Sb4Te3 (space group R-3m) was studied in r2SCAN+rVV10, quasi-harmonic to first order, where its mean linear thermal expansion at 300 K by r2SCAN with dispersion forces equals 14.94 10⁻⁶/K, its mean linear thermal expansion from 300 to 1000 K by r2SCAN equals 14.9 10⁻⁶/K, its mean Grüneisen parameter at 300 K by r2SCAN equals 1.09 and its thermal pressure coefficient at 300 K by r2SCAN equals 1.38 MPa/K.